## α-B in R-3m, +2.4% biaxial strain in the (11-20) plane, other dimensions held
PBEsol results
mh* (harmonic average over directions): 0.294 m₀
strain energy Es: 12.27 meV/atom
average of the two in-plane principal stresses (tension taken as positive): 12.86 GPa
observed: unstrained B (β-rhombohedral, R-3m): hole mass 1.8 m_e